compound & space group & theory & net magnetic moment [μB/atom] \\
\hline
YOBr & R-3m & r²SCAN+D4 & 0.00 \\